Calculated properties

[r²SCAN] rhombohedral BaNi3 [R-3m], -2% uniaxial strain along [0001]: unit cell dimension a = 4.091 Å, lattice constant c = 15.63 Å, volumetric mass density = 6.892 g/cm^3, ⟨dNN⟩ = 2.483 Å, minimum distance from Ba to its nearest neighbors = 2.818 Å, maximum distance from Ba to its first-shell neighbors = 2.818 Å
[r²SCAN] LiSr2CuO4 [P4/mmm], on the lattice of LiSr2AgO4: ⟨dNN⟩ = 2.114 Å, ⟨d⟩ from the Cu site to its 4 NNs = 1.896 Å
[r²SCAN] orthorhombic W2Mo [Fmmm]: theoretical bandgap = 0.00 eV
[TASK] monoclinic Li2BiSbTe4 [P2/m]: theoretical bandgap = 1.59 eV
[GGA-PBEsol] tetragonal Cr2IrAu5 [I4/mmm]: atomic volume = 15.8 Å^3/atom
[PBEsol0] GaAl2P2Sb [Imm2], on the lattice of GaAl2P2As: theoretical bandgap = 1.99 eV
[BEEF-vdW] Mg4AuAl [I422]: atomic volume = 20.8 Å^3/atom
[GGA-PBEsol] cubic VRu3B [Pm-3m]: formation energy from the elements = -0.03 eV atom⁻¹
[r²SCAN] cubic discandium carbide [Fd-3m], on the lattice of Hf2C: density of states within about 0.4 eV of the Fermi energy = 0.617 states/eV per atom
[HSE12s] trigonal AlSiCN [P3m1], -3% biaxial strain in the (11-20) plane: theoretical minimum direct band gap = 5.716 eV
[rMS-RPBEl] L10 AuCu [P4/mmm], +1% uniaxial strain along [100] (remark: doubtful): strain energy = 0.520 meV per atom
[DFT-LDA] tetragonal Pd2AuZn3 [P4/mmm]: density of states within about 0.2 eV of the Fermi energy = 0.267 states/eV per atom
[GGA-PBEsol] monoclinic CuAlSO [P2/m]: formation energy from the elements = -1.20 eV atom⁻¹
[r2SCAN+D4] BaMgCO3F2 [P63/m]: directionally averaged hole effective mass (harmonic mean) = 5.552 mₑ
[r²SCAN] orthorhombic Rh2PtCu3 [Amm2], +6.75% shear strain between [100] and [010]: lowest q = 0 optical phonon frequency ν_opt (minus sign if imaginary) = 111.0 cm-1
[r²SCAN] orthorhombic Si4GeSn3 [Pmm2], +1.6% biaxial strain in the (010) plane, other dimensions held: density of states within about 0.2 eV of the Fermi energy = 0.020 states/eV per atom, strain energy = 6.660 meV per atom, mean in-plane stress σ∥ (positive = tensile) = 2.506 GPa